Calculated properties

Ba3W2O9 in R-3c, temperature: 900, bands: hse06, doping: 19; Boltzmann transport at a constant relaxation time (r²SCAN's bands fitted to HSE06's, with spin-orbit coupling); Seebeck coefficient at 900 K and a hole concentration of 10¹⁹ cm⁻³ in the constant relaxation time approximation: 588 uV/K; conductivity effective mass m*c for 10¹⁹ cm⁻³ p-type doping at 900 K: 12.4 m₀; hole Fermi-surface complexity factor (carrier density 10¹⁹ cm⁻³, T = 900 K): 0.1; p-type power factor maximised over carrier concentration at 900 K for a 10 fs scattering time: 7.2 μW/(cm K²); maximum p-type power factor along the best axis at 900 K (τ = 10 fs): 9.9 μW/(cm K²); p-type PF_best/PF_worst at 900 K and the optimal doping for the best axis: 1.7